Computed values

Crystal, System, Method, Remark, Average length of the bonds undergoing the stretching vibration [Å]
Ru(0001) (clean), "band of the Ru-C stretch of C bonded to O and Ru (one mode per cell) at the reacting site after the step Ni(CO)4 → Ni(CO)3* + CO*, 1.0 nm² cell", rev-vdW-DF2, the product may have lower forms, 1.895